Computed values

HSE06 run on monoclinic hafnium dioxide, Au_{i} defect, charge 0, spin 1/2, about C1 symmetry, nucleus: O with 3 Hf at 2.08 to 2.12 Å, 2.65 Å from the atom with the most spin (remark: this charge is never the stable one) finished: principal component of A(¹⁷O) with the smallest absolute value = -12.9 MHz, ¹⁷O HFC principal value Aii (second largest in magnitude) = -13.1 MHz, ¹⁷O HFC principal value Aii (greatest in magnitude) = -26.6 MHz, core-polarization contribution to the ¹⁷O isotropic hyperfine coupling constant = 3.39 MHz
HSE06 run on α-quartz silicon dioxide (space group P3221), Re_{Si} defect, charge -1, spin 2, about C2 symmetry, nucleus: O with 2 Si at 1.59 to 1.62 Å, 3.55 Å from the atom with the most spin, mean of 2 alike (remark: the ground state is unsure) finished: principal component of A(¹⁷O) with the smallest absolute value = -0.43 MHz, ¹⁷O HFC principal value Aii (second largest in magnitude) = -0.51 MHz, ¹⁷O HFC principal value Aii (greatest in magnitude) = -1.18 MHz, core-polarization contribution to the ¹⁷O isotropic hyperfine coupling constant = 0.06 MHz